Calculated properties

* cyclo-C(CHCH₃)CHCHCHCH adsorbed on Mo(110): RPBE//rev-vdW-DF2 (remark: the same calculation in rev-vdW-DF2 missed its lab check on binding energies) harmonic Gibbs free energy of adsorption at 10 Pa and 200 °C -0.44 eV, harmonic Gibbs free energy of adsorption at 10 Pa and 300 °C -0.14 eV, harmonic Gibbs free energy of adsorption at 10 Pa and 400 °C 0.16 eV